1. SiH$_3$Cl* dissociation to SiH$_3$* + Cl* on the (111) face of Si-terminated CoSi$_2$ carrying 0.7 diisopropyl-diazabutadiene per nm², 1.49 nm² cell, iPr-dad: 1,4-diisopropyl-1,4-diazabutadiene: rev-vdW-DF2 (remark: this method missed its lab check on clean surfaces' barriers; the clean surface's cell may differ in width; it binds differently on the clean surface) TS energy shift, covered minus clean surface, gas-referenced -0.05 eV
2. hydroxyl-covered (0001) face of alpha-Al$_2$O$_3$ bearing 15.3 bridged OH groups per square nanometre, Al atom (in C4H13AlNO; bonded to H, O and N, and to 3 O of the surface) of the adsorbed product of the step O-AlH2(NEtMe2)* + H2O → O-AlH(OH)(NEtMe2)* + H2 (earlier: AlH3(NEtMe2) binds at O-H and loses H as H2), adsorbed at an areal density of 0.73/nm²: PBEsol ΔSCF on r2SCAN+rVV10 geometries (remark: its lab check passed, but had no case like this; its calibration, in a metal, may not carry over; the product may have lower forms) BE(Al 2p3/2) relative to E$_{vac}$ of the surface prior to adsorption (single-line experimental calibration) 77.17 eV
3. otherwise H-covered diamond(001)-2×1, reaction SiH3* → SiH2* + H* (decomposition of an adsorbed fragment; the group's H moves to a surface C atom that is bonded to its site) at the two atoms of one dimer (C-SiH3 and bare C), periodic surface cell, 1.01 nm²: transition-state theory on ωB97M-V//r2SCAN+rVV10 with a CCSD(T) cluster correction (remark: r2SCAN+rVV10 missed its lab check on barriers) log10 of the rate coefficient for crossing the barrier, in s⁻¹, at 700 °C 7.5, log10 of the rate coefficient for crossing the barrier, in s⁻¹, at 900 °C 8.4, log10 of the rate coefficient for crossing the barrier, in s⁻¹, at 1100 °C 9.1
4. amorphous In-Ga-Zn oxide (In:Ga:Zn = 10:1:1), O atom (bonded to 3 In; 2.76 Å from the defect) at interstitial H (charge +1; as a hydroxyl; nearest metals In at 2.7 Å, In at 2.7 Å, In at 2.7 Å, In at 3.2 Å and In at 3.2 Å): r²SCAN (remark: such values missed their lab check; a learned potential made the glass; the structure isn't a minimum in HSE06) ¹⁷O quadrupole coupling C_Q (eQV_zz/h) 4.53 MHz, EFG asymmetry parameter η 0.67
5. the aqueous cleavage of the Si-F bond of Si(OH)3-F by water, 4 further explicit waters, in pure water, associative path: DLPNO-CCSD(T)/CBS//B3LYP-D4 plus ωB97M-V/SMD solvation (remark: this method missed its lab check; the change with temperature is unreliable) lg(k/s⁻¹) per bond from Eyring theory in pure H2O at 80 °C -2.0, lg(k/s⁻¹) per bond from Eyring theory in pure H2O at 160 °C -1.3
6. Si(111)-2×2 with adatoms plus rest atoms, clean, Zr atom (in Cl3Zr; bonded to 3 Cl, and to 2 Si of the surface) of reacted ZrCl4 (split into Cl3Zr (on Si) and Cl (on Si)), adsorbed at an areal density of 0.65/nm²: r2SCAN ΔSCF on r2SCAN+rVV10 geometries (remark: its lab check passed, but had no case like this; the real surface's full reconstruction is left out; its calibration, in a metal, may not carry over; other products may be lower; less sure, as electrons probably drifted into a level that the hole pulls down; less sure for a transition metal in a compound) BE(Zr 3d5/2) relative to E$_{vac}$ of the surface prior to adsorption (single-line experimental calibration) 185.70 eV
7. clean W(110) surface, B atom (bonded to 3 F, and to 3 W of the surface) of intact adsorbed BF3, adsorbed at an areal density of 0.88/nm²: RPBE ΔSCF on r2SCAN+rVV10 geometries (remark: not checked against measurements) work-function-corrected B 1s binding energy shift vs. B with 3 bonded F neighbours in BF$_3$ vapour (Φ of the adsorbate-free surface added) -5.08 eV
8. Rh(acac)3* -> Rh(acac)2* + acac* on Rh(111), CO precoverage 3.8 per nm², 1.57 nm² cell, acac: acetylacetonate: optB88-vdW//rev-vdW-DF2 (remark: the same calculation in rev-vdW-DF2 missed its lab check on clean surfaces' barriers; DFT didn't follow the whole path) barrier height from the adsorbed reactant to the transition state 1.19 eV
9. zinc-blende AlAs (space group F-43m), vacancy of Al, net spin 3 μB at charge 0 and 2 μB at charge -1: DD-r2SCAN (remark: the spin is unsure; from an extrapolated curve; such barriers missed their lab check, and real ones can be far lower) classical electron capture barrier at charge 0 from the configuration coordinate diagram 1.13 eV, height of the crossing point above the initial-state minimum in the configuration coordinate diagram, hole capture at q = -1 0.42 eV
10. substitutional Y on the W site in amorphous Ta$_{40}$W$_{35}$Si$_{25}$, mean of the per-site values: r²SCAN (remark: not checked against measurements; a learned potential made the glass; some hops end in hardly any well; only 1 site gave a value; sites were chosen for an easy hop of the host's atom) jump barrier into an adjacent tungsten vacancy 1.57 eV
11. amorphous In-Zn-O with In:Zn = 2:1, In atom (with a share of the trapped electrons; neighbours O at 2.17, 2.22, 2.22, 2.25 and 2.64 Å; nearest metal In at 2.83 Å; 5.46 Å from the defect) at interstitial H (charge -1; as a hydroxyl; nearest metals Zn at 2.4 Å, In at 2.6 Å, In at 2.7 Å, Zn at 2.8 Å and In at 2.9 Å): HSE06 ΔSCF on r2SCAN geometries (remark: not checked against measurements; a learned potential made the glass; it may ionize in a larger cell; metals trap two of the electrons, and in HSE06 such forms are almost never as stable as charge +1; includes a lasting rearrangement of the glass; without the cell's charged background, about 0.2 eV higher per unit of positive charge) In 3d binding energy relative to the average for indium in the defect-free film -0.54 eV
12. an O vacancy with added N near the interface of amorphous Al2O3 on amorphous InGaZnO4, 0.2 Å into the amorphous InGaZnO4 from interface 1: HSE06 (remark: one site in one model; shallow levels aren't counted; the defect moves or rebonds away from this site; includes a wider rearrangement of the stack; a more oxidized form may be more stable; its depth differs with its charge) preferred charge state for a Fermi level at the valence band top of amorphous InGaZnO$_4$ 5 e